Computed values

quartz (SiO2) in P3_221, no. 154, pair made of substitutional N on the O site and substitutional As on the Si site (N_O–As_Si); r2SCAN; binding energy (positive if they attract) (As_Si(+1) + N_O(0) → As_Si–N_O(+1)): 0.64 eV; binding energy (positive if they attract) (As_Si(+1) + N_O(-1) → As_Si–N_O(0)): 2.76 eV
diamond cubic Si in Fd-3m, Zn on Si's site next to interstitial H; HSE06; binding energy (positive if they attract) (Fermi level at the valence band's top): 1.10 eV; binding energy (positive if they attract) (Fermi level at mid-gap): 1.74 eV; binding energy (positive if they attract) (Fermi level at the conduction band's bottom): 1.10 eV; binding energy (positive if they attract) (between neutral defects): 2.05 eV
wurtzite ZnO in P6_3mc, no. 186, pair made of substitutional Sn on the Zn site and substitutional Al on the Zn site (Sn_Zn–Al_Zn); HSE06; binding energy (positive if they attract) (Al_Zn(+1) + Sn_Zn(+2) → Al_Zn–Sn_Zn(+3)): -0.78 eV; binding energy (positive if they attract) (Al_Zn(+1) + Sn_Zn(+1) + e⁻ → Al_Zn–Sn_Zn(+1)): 0.05 eV
ferroelectric orthorhombic HfO2, pair made of the H interstitial and substitutional Ta on the Hf site (H_i–Ta_Hf); r2SCAN; binding energy (positive if they attract) (Ta_Hf(+1) + H_i(+1) → Ta_Hf–H_i(+2)): -0.14 eV; binding energy (positive if they attract) (Ta_Hf(+1) + H_i(-1) → Ta_Hf–H_i(0)): 0.43 eV; binding energy (positive if they attract) (Ta_Hf(0) + H_i(-1) → Ta_Hf–H_i(-1)): 0.31 eV; binding energy (positive if they attract) (Ta_Hf(-1) + H_i(-1) → Ta_Hf–H_i(-2)): 0.34 eV; binding energy (positive if they attract) (Ta_Hf(-2) + H_i(-1) → Ta_Hf–H_i(-3)): 0.47 eV